Calculated properties

With HSE06, we obtain for Ga2GeTe (Aem2) a calculated band-gap energy of 0.67 eV.